Computed values

1. CuHg2GaS4 in No. 82, temperature: 300, mass of: Hg, mass: 107.9: Boltzmann equation in the hybrid HSE06, with Hg's mass set to 107.9 κ_C/(κ_P + κ_C) at room temperature (phonon BTE, HSE06, mass substitution on one element) 5.67 %, four-phonon scattering fraction for heat-carrying phonons at room temperature (BTE, HSE06, one element's mass changed) 27.5 %, MFP above which phonons carry half of the heat at room temperature (HSE06 Boltzmann transport, mass of one element altered) 104.2 nm, a-axis phonon thermal conductivity κ_ph at room temperature from HSE06 Boltzmann transport with one element's mass artificially changed 2.14 W/(m·K), b-axis lattice thermal conductivity κ_lat at room temperature with mass substitution on one element (HSE06, phonon BTE) 2.14 W/(m·K), HSE06 phonon thermal conductivity in the c direction at room temperature from the Boltzmann transport equation with the mass of one atomic species changed 1.99 W/(m·K)
2. ordered Mg2Ge0.5Si0.5 in No. 166, temperature: 300, mass of: Ge, mass: 28.1: Boltzmann equation in the hybrid HSE06, with Ge's mass set to 28.1 κ_C/(κ_P + κ_C) at room temperature (phonon BTE, HSE06, mass substitution on one element) 2.65 %, four-phonon scattering fraction for heat-carrying phonons at room temperature (BTE, HSE06, one element's mass changed) 8.0 %, MFP above which phonons carry half of the heat at room temperature (HSE06 Boltzmann transport, mass of one element altered) 23.8 nm, a-axis phonon thermal conductivity κ_ph at room temperature from HSE06 Boltzmann transport with one element's mass artificially changed 10.41 W/(m·K), b-axis lattice thermal conductivity κ_lat at room temperature with mass substitution on one element (HSE06, phonon BTE) 10.41 W/(m·K), HSE06 phonon thermal conductivity in the c direction at room temperature from the Boltzmann transport equation with the mass of one atomic species changed 10.48 W/(m·K)
3. Ag2ZnGeTe4 in No. 82, temperature: 300, mass of: Ge, mass: 118.7: Boltzmann equation in the hybrid HSE06, with Ge's mass set to 118.7 κ_C/(κ_P + κ_C) at room temperature (phonon BTE, HSE06, mass substitution on one element) 4.85 %, four-phonon scattering fraction for heat-carrying phonons at room temperature (BTE, HSE06, one element's mass changed) 21.5 %, MFP above which phonons carry half of the heat at room temperature (HSE06 Boltzmann transport, mass of one element altered) 87.0 nm, a-axis phonon thermal conductivity κ_ph at room temperature from HSE06 Boltzmann transport with one element's mass artificially changed 1.63 W/(m·K), b-axis lattice thermal conductivity κ_lat at room temperature with mass substitution on one element (HSE06, phonon BTE) 1.63 W/(m·K), HSE06 phonon thermal conductivity in the c direction at room temperature from the Boltzmann transport equation with the mass of one atomic species changed 1.62 W/(m·K)
4. AgMg2GaS4 in No. 121, temperature: 300, mass of: Mg, mass: 86.6: Boltzmann equation in the hybrid HSE06, with Mg's mass set to 86.6 κ_C/(κ_P + κ_C) at room temperature (phonon BTE, HSE06, mass substitution on one element) 2.20 %, four-phonon scattering fraction for heat-carrying phonons at room temperature (BTE, HSE06, one element's mass changed) 26.1 %, MFP above which phonons carry half of the heat at room temperature (HSE06 Boltzmann transport, mass of one element altered) 93.4 nm, a-axis phonon thermal conductivity κ_ph at room temperature from HSE06 Boltzmann transport with one element's mass artificially changed 3.92 W/(m·K), b-axis lattice thermal conductivity κ_lat at room temperature with mass substitution on one element (HSE06, phonon BTE) 3.92 W/(m·K), HSE06 phonon thermal conductivity in the c direction at room temperature from the Boltzmann transport equation with the mass of one atomic species changed 4.12 W/(m·K)
5. ordered Mg0.5Zn0.5Se0.5S0.5 in No. 156, temperature: 300, mass of: Mg, mass: 112.3: Boltzmann equation in the hybrid HSE06, with Mg's mass set to 112.3 κ_C/(κ_P + κ_C) at room temperature (phonon BTE, HSE06, mass substitution on one element) 0.00 %, four-phonon scattering fraction for heat-carrying phonons at room temperature (BTE, HSE06, one element's mass changed) 15.0 %, MFP above which phonons carry half of the heat at room temperature (HSE06 Boltzmann transport, mass of one element altered) 190.4 nm, a-axis phonon thermal conductivity κ_ph at room temperature from HSE06 Boltzmann transport with one element's mass artificially changed 17.20 W/(m·K), b-axis lattice thermal conductivity κ_lat at room temperature with mass substitution on one element (HSE06, phonon BTE) 17.20 W/(m·K), HSE06 phonon thermal conductivity in the c direction at room temperature from the Boltzmann transport equation with the mass of one atomic species changed 14.08 W/(m·K)
6. zircon-type lutetium vanadate in No. 141, temperature: 300, grain: 20, mass of: Lu, mass: 45.0: Boltzmann equation in the hybrid HSE06, with Lu's mass set to 45 κ_C/(κ_P + κ_C) at room temperature (phonon BTE, HSE06, mass substitution on one element) 6.22 %, four-phonon scattering fraction for heat-carrying phonons at room temperature (BTE, HSE06, one element's mass changed) 8.8 %, MFP above which phonons carry half of the heat at room temperature (HSE06 Boltzmann transport, mass of one element altered) 17.1 nm, a-axis phonon thermal conductivity κ_ph at room temperature from HSE06 Boltzmann transport with one element's mass artificially changed 8.42 W/(m·K), b-axis lattice thermal conductivity κ_lat at room temperature with mass substitution on one element (HSE06, phonon BTE) 8.42 W/(m·K), HSE06 phonon thermal conductivity in the c direction at room temperature from the Boltzmann transport equation with the mass of one atomic species changed 10.97 W/(m·K)
7. HgInPSe in No. 160, temperature: 300, mass of: Hg, mass: 114.8: Boltzmann equation in the hybrid HSE06, with Hg's mass set to 114.8 κ_C/(κ_P + κ_C) at room temperature (phonon BTE, HSE06, mass substitution on one element) 1.63 %, four-phonon scattering fraction for heat-carrying phonons at room temperature (BTE, HSE06, one element's mass changed) 32.5 %, MFP above which phonons carry half of the heat at room temperature (HSE06 Boltzmann transport, mass of one element altered) 27.0 nm, a-axis phonon thermal conductivity κ_ph at room temperature from HSE06 Boltzmann transport with one element's mass artificially changed 4.00 W/(m·K), b-axis lattice thermal conductivity κ_lat at room temperature with mass substitution on one element (HSE06, phonon BTE) 4.00 W/(m·K), HSE06 phonon thermal conductivity in the c direction at room temperature from the Boltzmann transport equation with the mass of one atomic species changed 2.95 W/(m·K)
8. corundum-type Mg4Nb2O9, temperature: 300, mass of: Nb, mass: 50.9: Boltzmann equation in the hybrid HSE06, with Nb's mass set to 50.9 κ_C/(κ_P + κ_C) at room temperature (phonon BTE, HSE06, mass substitution on one element) 9.86 %, four-phonon scattering fraction for heat-carrying phonons at room temperature (BTE, HSE06, one element's mass changed) 5.4 %, MFP above which phonons carry half of the heat at room temperature (HSE06 Boltzmann transport, mass of one element altered) 31.5 nm, a-axis phonon thermal conductivity κ_ph at room temperature from HSE06 Boltzmann transport with one element's mass artificially changed 7.71 W/(m·K), b-axis lattice thermal conductivity κ_lat at room temperature with mass substitution on one element (HSE06, phonon BTE) 7.71 W/(m·K), HSE06 phonon thermal conductivity in the c direction at room temperature from the Boltzmann transport equation with the mass of one atomic species changed 8.11 W/(m·K)
9. ZnBeO2 in I-42d, temperature: 300, mass of: Be, mass: 65.4: Boltzmann equation in the hybrid HSE06, with Be's mass set to 65.4 κ_C/(κ_P + κ_C) at room temperature (phonon BTE, HSE06, mass substitution on one element) 2.00 %, four-phonon scattering fraction for heat-carrying phonons at room temperature (BTE, HSE06, one element's mass changed) 4.0 %, MFP above which phonons carry half of the heat at room temperature (HSE06 Boltzmann transport, mass of one element altered) 131.8 nm, a-axis phonon thermal conductivity κ_ph at room temperature from HSE06 Boltzmann transport with one element's mass artificially changed 31.01 W/(m·K), b-axis lattice thermal conductivity κ_lat at room temperature with mass substitution on one element (HSE06, phonon BTE) 31.01 W/(m·K), HSE06 phonon thermal conductivity in the c direction at room temperature from the Boltzmann transport equation with the mass of one atomic species changed 25.55 W/(m·K)
10. CaNb2O4 in No. 57, temperature: 300, mass of: Nb, mass: 45.0: Boltzmann equation in the hybrid HSE06, with Nb's mass set to 45 κ_C/(κ_P + κ_C) at room temperature (phonon BTE, HSE06, mass substitution on one element) 2.06 %, four-phonon scattering fraction for heat-carrying phonons at room temperature (BTE, HSE06, one element's mass changed) 3.6 %, MFP above which phonons carry half of the heat at room temperature (HSE06 Boltzmann transport, mass of one element altered) 40.0 nm, a-axis phonon thermal conductivity κ_ph at room temperature from HSE06 Boltzmann transport with one element's mass artificially changed 31.84 W/(m·K), b-axis lattice thermal conductivity κ_lat at room temperature with mass substitution on one element (HSE06, phonon BTE) 11.06 W/(m·K), HSE06 phonon thermal conductivity in the c direction at room temperature from the Boltzmann transport equation with the mass of one atomic species changed 28.67 W/(m·K)
11. ZnAl4As4Se in R3m, temperature: 300, mass of: Se, mass: 32.1: Boltzmann equation in the hybrid HSE06, with Se's mass set to 32.1 κ_C/(κ_P + κ_C) at room temperature (phonon BTE, HSE06, mass substitution on one element) 0.00 %, four-phonon scattering fraction for heat-carrying phonons at room temperature (BTE, HSE06, one element's mass changed) 13.0 %, MFP above which phonons carry half of the heat at room temperature (HSE06 Boltzmann transport, mass of one element altered) 262.0 nm, a-axis phonon thermal conductivity κ_ph at room temperature from HSE06 Boltzmann transport with one element's mass artificially changed 33.34 W/(m·K), b-axis lattice thermal conductivity κ_lat at room temperature with mass substitution on one element (HSE06, phonon BTE) 33.34 W/(m·K), HSE06 phonon thermal conductivity in the c direction at room temperature from the Boltzmann transport equation with the mass of one atomic species changed 23.43 W/(m·K)
12. chalcopyrite zinc silicon diarsenide, temperature: 300, mass of: Si, mass: 65.4: Boltzmann equation in the hybrid HSE06, with Si's mass set to 65.4 κ_C/(κ_P + κ_C) at room temperature (phonon BTE, HSE06, mass substitution on one element) 0.91 %, four-phonon scattering fraction for heat-carrying phonons at room temperature (BTE, HSE06, one element's mass changed) 8.2 %, MFP above which phonons carry half of the heat at room temperature (HSE06 Boltzmann transport, mass of one element altered) 267.3 nm, a-axis phonon thermal conductivity κ_ph at room temperature from HSE06 Boltzmann transport with one element's mass artificially changed 20.36 W/(m·K), b-axis lattice thermal conductivity κ_lat at room temperature with mass substitution on one element (HSE06, phonon BTE) 20.36 W/(m·K), HSE06 phonon thermal conductivity in the c direction at room temperature from the Boltzmann transport equation with the mass of one atomic species changed 21.66 W/(m·K)
13. orthorhombic tritantalum pentanitride, temperature: 300, mass of: Ta, mass: 48.0: Boltzmann equation in the hybrid HSE06, with Ta's mass set to 48 κ_C/(κ_P + κ_C) at room temperature (phonon BTE, HSE06, mass substitution on one element) 4.00 %, four-phonon scattering fraction for heat-carrying phonons at room temperature (BTE, HSE06, one element's mass changed) 5.0 %, MFP above which phonons carry half of the heat at room temperature (HSE06 Boltzmann transport, mass of one element altered) 82.5 nm, a-axis phonon thermal conductivity κ_ph at room temperature from HSE06 Boltzmann transport with one element's mass artificially changed 19.39 W/(m·K), b-axis lattice thermal conductivity κ_lat at room temperature with mass substitution on one element (HSE06, phonon BTE) 15.65 W/(m·K), HSE06 phonon thermal conductivity in the c direction at room temperature from the Boltzmann transport equation with the mass of one atomic species changed 18.91 W/(m·K)
14. cadmium(II) sulfide (CdS) in No. 186, temperature: 300, mass of: Cd, mass: 65.4: Boltzmann equation in the hybrid HSE06, with Cd's mass set to 65.4 κ_C/(κ_P + κ_C) at room temperature (phonon BTE, HSE06, mass substitution on one element) 2.94 %, four-phonon scattering fraction for heat-carrying phonons at room temperature (BTE, HSE06, one element's mass changed) 30.3 %, MFP above which phonons carry half of the heat at room temperature (HSE06 Boltzmann transport, mass of one element altered) 185.9 nm, a-axis phonon thermal conductivity κ_ph at room temperature from HSE06 Boltzmann transport with one element's mass artificially changed 15.35 W/(m·K), b-axis lattice thermal conductivity κ_lat at room temperature with mass substitution on one element (HSE06, phonon BTE) 15.35 W/(m·K), HSE06 phonon thermal conductivity in the c direction at room temperature from the Boltzmann transport equation with the mass of one atomic species changed 12.21 W/(m·K)
15. ordered In0.5Al0.5As in No. 160, temperature: 300, grain: 20, mass of: In, mass: 69.7: Boltzmann equation in the hybrid HSE06, with In's mass set to 69.7 κ_C/(κ_P + κ_C) at room temperature (phonon BTE, HSE06, mass substitution on one element) 0.21 %, four-phonon scattering fraction for heat-carrying phonons at room temperature (BTE, HSE06, one element's mass changed) 11.7 %, MFP above which phonons carry half of the heat at room temperature (HSE06 Boltzmann transport, mass of one element altered) 216.2 nm, a-axis phonon thermal conductivity κ_ph at room temperature from HSE06 Boltzmann transport with one element's mass artificially changed 33.68 W/(m·K), b-axis lattice thermal conductivity κ_lat at room temperature with mass substitution on one element (HSE06, phonon BTE) 33.68 W/(m·K), HSE06 phonon thermal conductivity in the c direction at room temperature from the Boltzmann transport equation with the mass of one atomic species changed 26.43 W/(m·K)
16. ordered Mg0.5Hg0.5Te in No. 122, temperature: 300, mass of: Mg, mass: 200.6: Boltzmann equation in the hybrid HSE06, with Mg's mass set to 200.6 κ_C/(κ_P + κ_C) at room temperature (phonon BTE, HSE06, mass substitution on one element) 4.00 %, four-phonon scattering fraction for heat-carrying phonons at room temperature (BTE, HSE06, one element's mass changed) 35.0 %, MFP above which phonons carry half of the heat at room temperature (HSE06 Boltzmann transport, mass of one element altered) 93.2 nm, a-axis phonon thermal conductivity κ_ph at room temperature from HSE06 Boltzmann transport with one element's mass artificially changed 1.93 W/(m·K), b-axis lattice thermal conductivity κ_lat at room temperature with mass substitution on one element (HSE06, phonon BTE) 1.93 W/(m·K), HSE06 phonon thermal conductivity in the c direction at room temperature from the Boltzmann transport equation with the mass of one atomic species changed 1.92 W/(m·K)
17. ordered Cd0.25Zn0.75O in No. 215, temperature: 300, mass of: Cd, mass: 24.3: Boltzmann equation in the hybrid HSE06, with Cd's mass set to 24.3 κ_C/(κ_P + κ_C) at room temperature (phonon BTE, HSE06, mass substitution on one element) 1.35 %, four-phonon scattering fraction for heat-carrying phonons at room temperature (BTE, HSE06, one element's mass changed) 9.5 %, MFP above which phonons carry half of the heat at room temperature (HSE06 Boltzmann transport, mass of one element altered) 114.2 nm, a-axis phonon thermal conductivity κ_ph at room temperature from HSE06 Boltzmann transport with one element's mass artificially changed 27.31 W/(m·K), b-axis lattice thermal conductivity κ_lat at room temperature with mass substitution on one element (HSE06, phonon BTE) 27.31 W/(m·K), HSE06 phonon thermal conductivity in the c direction at room temperature from the Boltzmann transport equation with the mass of one atomic species changed 27.31 W/(m·K)
18. Al3O3N in No. 166, temperature: 300, mass of: Al, mass: 69.7: Boltzmann equation in the hybrid HSE06, with Al's mass set to 69.7 κ_C/(κ_P + κ_C) at room temperature (phonon BTE, HSE06, mass substitution on one element) 2.00 %, four-phonon scattering fraction for heat-carrying phonons at room temperature (BTE, HSE06, one element's mass changed) 3.0 %, MFP above which phonons carry half of the heat at room temperature (HSE06 Boltzmann transport, mass of one element altered) 189.1 nm, a-axis phonon thermal conductivity κ_ph at room temperature from HSE06 Boltzmann transport with one element's mass artificially changed 30.81 W/(m·K), b-axis lattice thermal conductivity κ_lat at room temperature with mass substitution on one element (HSE06, phonon BTE) 30.81 W/(m·K), HSE06 phonon thermal conductivity in the c direction at room temperature from the Boltzmann transport equation with the mass of one atomic species changed 33.85 W/(m·K)
19. ordered AgInTe0.5S1.5 in No. 5, temperature: 300, mass of: Ag, mass: 300.0: Boltzmann equation in the hybrid HSE06, with Ag's mass set to 300 κ_C/(κ_P + κ_C) at room temperature (phonon BTE, HSE06, mass substitution on one element) 9.22 %, four-phonon scattering fraction for heat-carrying phonons at room temperature (BTE, HSE06, one element's mass changed) 23.5 %, MFP above which phonons carry half of the heat at room temperature (HSE06 Boltzmann transport, mass of one element altered) 47.4 nm, a-axis phonon thermal conductivity κ_ph at room temperature from HSE06 Boltzmann transport with one element's mass artificially changed 0.77 W/(m·K), b-axis lattice thermal conductivity κ_lat at room temperature with mass substitution on one element (HSE06, phonon BTE) 0.63 W/(m·K), HSE06 phonon thermal conductivity in the c direction at room temperature from the Boltzmann transport equation with the mass of one atomic species changed 0.78 W/(m·K)
20. GaAlSb2 in P-4m2, temperature: 300, grain: 20, mass of: Sb, mass: 74.9: Boltzmann equation in the hybrid HSE06, with Sb's mass set to 74.9 κ_C/(κ_P + κ_C) at room temperature (phonon BTE, HSE06, mass substitution on one element) 0.13 %, four-phonon scattering fraction for heat-carrying phonons at room temperature (BTE, HSE06, one element's mass changed) 12.3 %, MFP above which phonons carry half of the heat at room temperature (HSE06 Boltzmann transport, mass of one element altered) 352.2 nm, a-axis phonon thermal conductivity κ_ph at room temperature from HSE06 Boltzmann transport with one element's mass artificially changed 31.88 W/(m·K), b-axis lattice thermal conductivity κ_lat at room temperature with mass substitution on one element (HSE06, phonon BTE) 31.88 W/(m·K), HSE06 phonon thermal conductivity in the c direction at room temperature from the Boltzmann transport equation with the mass of one atomic species changed 28.25 W/(m·K)
21. CuSnON in Pmc21, temperature: 300, mass of: Sn, mass: 72.6: Boltzmann equation in the hybrid HSE06, with Sn's mass set to 72.6 κ_C/(κ_P + κ_C) at room temperature (phonon BTE, HSE06, mass substitution on one element) 2.15 %, four-phonon scattering fraction for heat-carrying phonons at room temperature (BTE, HSE06, one element's mass changed) 26.9 %, MFP above which phonons carry half of the heat at room temperature (HSE06 Boltzmann transport, mass of one element altered) 24.4 nm, a-axis phonon thermal conductivity κ_ph at room temperature from HSE06 Boltzmann transport with one element's mass artificially changed 10.83 W/(m·K), b-axis lattice thermal conductivity κ_lat at room temperature with mass substitution on one element (HSE06, phonon BTE) 7.09 W/(m·K), HSE06 phonon thermal conductivity in the c direction at room temperature from the Boltzmann transport equation with the mass of one atomic species changed 10.61 W/(m·K)
22. post-perovskite CaPtO3, temperature: 300, mass of: Ca, mass: 87.6: Boltzmann equation in the hybrid HSE06, with Ca's mass set to 87.6 κ_C/(κ_P + κ_C) at room temperature (phonon BTE, HSE06, mass substitution on one element) 0.71 %, four-phonon scattering fraction for heat-carrying phonons at room temperature (BTE, HSE06, one element's mass changed) 6.4 %, MFP above which phonons carry half of the heat at room temperature (HSE06 Boltzmann transport, mass of one element altered) 40.3 nm, a-axis phonon thermal conductivity κ_ph at room temperature from HSE06 Boltzmann transport with one element's mass artificially changed 44.27 W/(m·K), b-axis lattice thermal conductivity κ_lat at room temperature with mass substitution on one element (HSE06, phonon BTE) 10.63 W/(m·K), HSE06 phonon thermal conductivity in the c direction at room temperature from the Boltzmann transport equation with the mass of one atomic species changed 20.83 W/(m·K)
23. Ca3(BO3)P in No. 194, temperature: 300, mass of: Ca, mass: 87.6: Boltzmann equation in the hybrid HSE06, with Ca's mass set to 87.6 κ_C/(κ_P + κ_C) at room temperature (phonon BTE, HSE06, mass substitution on one element) 9.59 %, four-phonon scattering fraction for heat-carrying phonons at room temperature (BTE, HSE06, one element's mass changed) 8.3 %, MFP above which phonons carry half of the heat at room temperature (HSE06 Boltzmann transport, mass of one element altered) 24.2 nm, a-axis phonon thermal conductivity κ_ph at room temperature from HSE06 Boltzmann transport with one element's mass artificially changed 2.22 W/(m·K), b-axis lattice thermal conductivity κ_lat at room temperature with mass substitution on one element (HSE06, phonon BTE) 2.22 W/(m·K), HSE06 phonon thermal conductivity in the c direction at room temperature from the Boltzmann transport equation with the mass of one atomic species changed 2.73 W/(m·K)
24. chalcopyrite magnesium silicon arsenide, temperature: 300, mass of: Mg, mass: 65.4: Boltzmann equation in the hybrid HSE06, with Mg's mass set to 65.4 κ_C/(κ_P + κ_C) at room temperature (phonon BTE, HSE06, mass substitution on one element) 1.09 %, four-phonon scattering fraction for heat-carrying phonons at room temperature (BTE, HSE06, one element's mass changed) 8.9 %, MFP above which phonons carry half of the heat at room temperature (HSE06 Boltzmann transport, mass of one element altered) 185.2 nm, a-axis phonon thermal conductivity κ_ph at room temperature from HSE06 Boltzmann transport with one element's mass artificially changed 13.03 W/(m·K), b-axis lattice thermal conductivity κ_lat at room temperature with mass substitution on one element (HSE06, phonon BTE) 13.03 W/(m·K), HSE06 phonon thermal conductivity in the c direction at room temperature from the Boltzmann transport equation with the mass of one atomic species changed 11.79 W/(m·K)
25. Mg2InSbO6 in No. 146, temperature: 300, mass of: Mg, mass: 118.0: Boltzmann equation in the hybrid HSE06, with Mg's mass set to 118 κ_C/(κ_P + κ_C) at room temperature (phonon BTE, HSE06, mass substitution on one element) 2.66 %, four-phonon scattering fraction for heat-carrying phonons at room temperature (BTE, HSE06, one element's mass changed) 4.6 %, MFP above which phonons carry half of the heat at room temperature (HSE06 Boltzmann transport, mass of one element altered) 97.3 nm, a-axis phonon thermal conductivity κ_ph at room temperature from HSE06 Boltzmann transport with one element's mass artificially changed 9.82 W/(m·K), b-axis lattice thermal conductivity κ_lat at room temperature with mass substitution on one element (HSE06, phonon BTE) 9.82 W/(m·K), HSE06 phonon thermal conductivity in the c direction at room temperature from the Boltzmann transport equation with the mass of one atomic species changed 10.17 W/(m·K)
26. defect chalcopyrite zinc aluminum telluride, temperature: 300, mass of: Al, mass: 69.7: Boltzmann equation in the hybrid HSE06, with Al's mass set to 69.7 κ_C/(κ_P + κ_C) at room temperature (phonon BTE, HSE06, mass substitution on one element) 0.68 %, four-phonon scattering fraction for heat-carrying phonons at room temperature (BTE, HSE06, one element's mass changed) 9.2 %, MFP above which phonons carry half of the heat at room temperature (HSE06 Boltzmann transport, mass of one element altered) 105.8 nm, a-axis phonon thermal conductivity κ_ph at room temperature from HSE06 Boltzmann transport with one element's mass artificially changed 5.28 W/(m·K), b-axis lattice thermal conductivity κ_lat at room temperature with mass substitution on one element (HSE06, phonon BTE) 5.28 W/(m·K), HSE06 phonon thermal conductivity in the c direction at room temperature from the Boltzmann transport equation with the mass of one atomic species changed 6.53 W/(m·K)
27. chalcopyrite BeGeAs2, temperature: 300, mass of: Be, mass: 65.4: Boltzmann equation in the hybrid HSE06, with Be's mass set to 65.4 κ_C/(κ_P + κ_C) at room temperature (phonon BTE, HSE06, mass substitution on one element) 0.93 %, four-phonon scattering fraction for heat-carrying phonons at room temperature (BTE, HSE06, one element's mass changed) 6.4 %, MFP above which phonons carry half of the heat at room temperature (HSE06 Boltzmann transport, mass of one element altered) 141.3 nm, a-axis phonon thermal conductivity κ_ph at room temperature from HSE06 Boltzmann transport with one element's mass artificially changed 41.05 W/(m·K), b-axis lattice thermal conductivity κ_lat at room temperature with mass substitution on one element (HSE06, phonon BTE) 41.05 W/(m·K), HSE06 phonon thermal conductivity in the c direction at room temperature from the Boltzmann transport equation with the mass of one atomic species changed 40.13 W/(m·K)
28. Zn2SiS4 in No. 121, temperature: 300, mass of: S, mass: 128.0: Boltzmann equation in the hybrid HSE06, with S's mass set to 128 κ_C/(κ_P + κ_C) at room temperature (phonon BTE, HSE06, mass substitution on one element) 0.90 %, four-phonon scattering fraction for heat-carrying phonons at room temperature (BTE, HSE06, one element's mass changed) 8.3 %, MFP above which phonons carry half of the heat at room temperature (HSE06 Boltzmann transport, mass of one element altered) 108.8 nm, a-axis phonon thermal conductivity κ_ph at room temperature from HSE06 Boltzmann transport with one element's mass artificially changed 6.51 W/(m·K), b-axis lattice thermal conductivity κ_lat at room temperature with mass substitution on one element (HSE06, phonon BTE) 6.51 W/(m·K), HSE06 phonon thermal conductivity in the c direction at room temperature from the Boltzmann transport equation with the mass of one atomic species changed 10.19 W/(m·K)
29. Lu2TiO5 in Ama2, temperature: 300, mass of: Lu, mass: 27.0: Boltzmann equation in the hybrid HSE06, with Lu's mass set to 27 κ_C/(κ_P + κ_C) at room temperature (phonon BTE, HSE06, mass substitution on one element) 12.02 %, four-phonon scattering fraction for heat-carrying phonons at room temperature (BTE, HSE06, one element's mass changed) 10.6 %, MFP above which phonons carry half of the heat at room temperature (HSE06 Boltzmann transport, mass of one element altered) 46.6 nm, a-axis phonon thermal conductivity κ_ph at room temperature from HSE06 Boltzmann transport with one element's mass artificially changed 8.00 W/(m·K), b-axis lattice thermal conductivity κ_lat at room temperature with mass substitution on one element (HSE06, phonon BTE) 5.69 W/(m·K), HSE06 phonon thermal conductivity in the c direction at room temperature from the Boltzmann transport equation with the mass of one atomic species changed 5.43 W/(m·K)
30. BeCdGe2P4 in No. 82, temperature: 300, mass of: Be, mass: 112.4: Boltzmann equation in the hybrid HSE06, with Be's mass set to 112.4 κ_C/(κ_P + κ_C) at room temperature (phonon BTE, HSE06, mass substitution on one element) 0.28 %, four-phonon scattering fraction for heat-carrying phonons at room temperature (BTE, HSE06, one element's mass changed) 7.3 %, MFP above which phonons carry half of the heat at room temperature (HSE06 Boltzmann transport, mass of one element altered) 268.5 nm, a-axis phonon thermal conductivity κ_ph at room temperature from HSE06 Boltzmann transport with one element's mass artificially changed 21.37 W/(m·K), b-axis lattice thermal conductivity κ_lat at room temperature with mass substitution on one element (HSE06, phonon BTE) 21.37 W/(m·K), HSE06 phonon thermal conductivity in the c direction at room temperature from the Boltzmann transport equation with the mass of one atomic species changed 19.90 W/(m·K)
31. ordered Mg0.5Cd0.25Zn0.25O in No. 121, temperature: 300, mass of: O, mass: 92.0: Boltzmann equation in the hybrid HSE06, with O's mass set to 92 κ_C/(κ_P + κ_C) at room temperature (phonon BTE, HSE06, mass substitution on one element) 1.05 %, four-phonon scattering fraction for heat-carrying phonons at room temperature (BTE, HSE06, one element's mass changed) 7.7 %, MFP above which phonons carry half of the heat at room temperature (HSE06 Boltzmann transport, mass of one element altered) 70.3 nm, a-axis phonon thermal conductivity κ_ph at room temperature from HSE06 Boltzmann transport with one element's mass artificially changed 18.66 W/(m·K), b-axis lattice thermal conductivity κ_lat at room temperature with mass substitution on one element (HSE06, phonon BTE) 18.66 W/(m·K), HSE06 phonon thermal conductivity in the c direction at room temperature from the Boltzmann transport equation with the mass of one atomic species changed 14.95 W/(m·K)
32. CuIn2Se3I in No. 8, temperature: 300, mass of: I, mass: 19.0: Boltzmann equation in the hybrid HSE06, with I's mass set to 19 κ_C/(κ_P + κ_C) at room temperature (phonon BTE, HSE06, mass substitution on one element) 2.50 %, four-phonon scattering fraction for heat-carrying phonons at room temperature (BTE, HSE06, one element's mass changed) 14.7 %, MFP above which phonons carry half of the heat at room temperature (HSE06 Boltzmann transport, mass of one element altered) 62.5 nm, a-axis phonon thermal conductivity κ_ph at room temperature from HSE06 Boltzmann transport with one element's mass artificially changed 2.64 W/(m·K), b-axis lattice thermal conductivity κ_lat at room temperature with mass substitution on one element (HSE06, phonon BTE) 4.77 W/(m·K), HSE06 phonon thermal conductivity in the c direction at room temperature from the Boltzmann transport equation with the mass of one atomic species changed 2.41 W/(m·K)